Computed values

HSE06 predicts that SrCaMgGeSiO7 (P21) has a computed band gap of 5.8 eV.
HSE06 predicts that rhombohedral AlV4S8 has a computed band gap of 1.1 eV.
HSE06 gives Be20PoS19 (I-4) a computed band gap of 3.4 eV.
HSEsol gives Ca3TeSeS (Imm2) a computed band gap of 2.3 eV.